Calculations on MgAl2 (space group Fd-3m) with DFT (r2SCAN) yield a compression modulus of 69 GPa.